DFT results

C on O's site next to Mg on Ga's site in beta-Ga2O3 (C2/m) (charge +2, spin 1/2, on the O site with 3 Ga at a mean 1.91 Å and the Ga site with 6 O at a mean 2.00 Å, about C1 symmetry, nucleus: Ga with 5 O at 1.88 to 2.05 Å, 2.49 Å from the atom with the most spin) was studied in HSE06 (remark: the isotropic part lacks core polarization), where its isotropic ⁶⁹Ga hyperfine coupling a equals -35.3 MHz and its axial ⁶⁹Ga hyperfine coupling b (A∥ = a + 2b) equals 6.70 MHz.
An In atom (bonded to 6 O; to 7 O without the defect; 2.39 Å from the defect) at an O vacancy holding one H (charge +1; as H on metal; the missing O was bonded to 4 In; nearest metals In at 2.0 Å, In at 2.4 Å, In at 2.5 Å, In at 2.6 Å and In at 3.4 Å) in In₂O₃ in the amorphous phase was studied in r²SCAN (remark: such values missed their lab check, which had only other elements; a learned potential made the glass), where its quadrupole coupling C_Q of ¹¹⁵In equals 168 MHz and its field-gradient asymmetry η equals 0.77.
Within r2SCAN+rVV10, the reaction O-Hf(NMe2)3* + O → O-HfO(NMe2)2* + NMe2 (ligand's substitution by a radical; following O-H* + Hf(NMe2)4 → O-Hf(NMe2)3* + HNMe2; the grafted Hf is bonded to two O of the surface) on hydroxylated monoclinic HfO₂(1̄11) with 2.3 terminal and 2.3 bridging OH/nm² (surface supercell of 1.31 nm²) (remark: not checked against measurements) is found to have a reaction energy (from the separated reactants to the separated products) of -1.12 eV.
A C atom (in a molecule with no bond to the surface; bonded to 3 H and Si; C-Si 1.90 Å) of intact adsorbed SiMe4 on bare amorphous InGaZnO4 (coverage 0.86 per nm²) was studied in PBEsol ΔSCF on r2SCAN+rVV10 geometries (remark: its lab check passed, but had no case like this; one small patch, and a learned potential made the glass), where its core-level C 1s binding energy (from the vacuum level of the adsorbate-free surface, calibrated to one measured line) equals 290.18 eV.
Within HSE06, a Hg_{Mg} center in magnesium monoxide (spin magnetic moments of 2 and 1 μB in charge states +2 and +1, respectively) (remark: such energies were too low in their lab check) is found to have a vertical emission energy if radiative (electron capture at charge +2) of 4.98 eV and a vertical photoionization energy (hole release from charge +2) of 1.56 eV.
Within r²SCAN, InAlP2 (P-4m2) with Mg on 3.12% of the Al sites (3.4×10²⁰ cm⁻³) (ordered alloy, periodic array of neutral dopants, at the undoped r2SCAN lattice, no spin-orbit coupling) (remark: not checked against measurements) is found to have a Fermi level below the valence band edge (undoped host with as many holes in jellium) of 0.151 eV.
A C atom (in C6H14N; bonded to H, N and 2 C; one of 2 alike) of the adsorbed product of the step SiH3(NiPr2) → SiH3* + NiPr2* on clean TiN(100) slab (surface concentration Γ = 0.86 nm⁻²) was studied in r2SCAN on r2SCAN+rVV10 geometries (remark: the product may have lower forms; the hole is probably overscreened in this small cell), where its Bader charge of C (with the core hole, counting its charge) equals -0.69 e and its adsorbate's gain of Bader electrons with the core hole (which overstates the charge transfer) equals 0.49.
GaN:Sn (P63mc, [Sn] = 2.7×10²¹ cm⁻³, 6.25% of N sites) (periodic neutral impurities, r2SCAN lattice of the undoped host, spin-orbit coupling neglected) was studied in LAK on r2SCAN geometries (remark: not checked against measurements), where its shift on doping of the lowest level into which the conduction band edge splits (minority spin) equals -0.092 eV, its spectral weight of the lowest level into which the conduction band edge splits (minority spin) equals 74 %, its shift on doping of the second-lowest level into which the conduction band edge splits (minority spin) equals 1.649 eV and its spectral weight of the second-lowest level into which the conduction band edge splits (minority spin) equals 7 %.
Within rev-vdW-DF2//r2SCAN+rVV10, the reaction Br* + H* → HBr(g) (recombinative desorption) at two top atoms that face each other across a trough (Ge-Br and Sn-H) on Ge(110) with H termination away from the reaction site (surface supercell of 1.36 nm²) (remark: r2SCAN+rVV10 missed its lab check on barriers; no saddle was found) is found to have an activation barrier of 1.95 eV and an overall barrier (largest rise from any state to a later one, desorption included) of 1.95 eV.
Rh on Ge's site in α-quartz GeO2 (P3121) was studied in r2SCAN with HSE06 band edges (remark: a charge may not be stable; a further charge may be stable), where its lowest stable charge equals -3 e.
A free-standing (101̄1) slab, 2.9 nm thick, of titanium (No. 194) (26 atomic layers, both surfaces Ti-terminated and cleaved 0.37 Å above the next layer, T = 300 K, transport along [112̄3̄]) was studied in PBEsol on rescaled r2SCAN geometries (remark: not checked against measurements; functionals differ widely on its moments), where its ballistic conductance per width (Fermi level shifted by -0.2 eV) equals 13.8 G₀/nm, its ballistic conductance per width (Fermi level shifted by -0.1 eV) equals 14.8 G₀/nm, its ballistic conductance per width (Fermi level shifted by +0.1 eV) equals 17.5 G₀/nm and its ballistic conductance per width (Fermi level shifted by +0.2 eV) equals 18.5 G₀/nm.
Within ωB97X-D3(BJ), the gas-phase ligand exchange Pt(CH₃)₂(cod) + Al(CH₃)₂Cl ⟶ Pt(CH₃)Cl(cod) + Al(CH₃)₃ (cod: 1,5-cyclooctadiene) is found to have a Pt-Cl distance (new bond in the first product) of 2.31 Å, a Pt-Cl Mayer bond order (new bond in the first product) of 0.78, a Hirshfeld charge on the Pt in the first product of 0.39 e, a Al-C distance (new bond in the second product) of 1.96 Å, a Al-C Mayer bond order (new bond in the second product) of 1.05 and a Hirshfeld charge on the Al in the second product of 0.59 e.
an extra H atom in amorphous W64B20N16 (mean over cells, at the highest saddle of the easiest endless path) was studied in r²SCAN (remark: a learned potential made the glass), where its distance from H to the nearest host atom equals 1.80 Å and its coordination number of H equals 3.7.
Within r²SCAN, the 24 Ga atoms in amorphous In-Ga oxide (In:Ga = 2:1) (defect-free, quenched sample 8) (remark: not checked against measurements; a learned potential made the glass) is found to have a mean initial-state Ga 1s binding-energy shift (of the 10 bonded to 4 O, relative to the mean of all) of 0.01 eV and a mean initial-state Ga 1s binding-energy shift (of the 12 bonded to 5 O, relative to the mean of all) of -0.02 eV.
The band of the antisymmetric Mo-O stretch of O bonded to three Mo (the lower in wavenumber of 2 such; one mode per cell) at the reacting site after the step OMe* → O* + CH3* (earlier: OMe is adsorbed alone) on pristine Mo(110) (simulation cell of 1.1 nm²) was studied in PBEsol (remark: such values missed their lab check in r2SCAN+rVV10; the product may have lower forms), where its harmonic wavenumber equals 357 cm-1.
Within r2SCAN+rVV10 with HSE06 band edges, Sb on Se's site in MgZnSe2 (P-4m2) (an ordered alloy) (remark: a charge may not be stable; a further charge may be stable; this method missed its lab check) is found to have a highest stable charge of 3 e.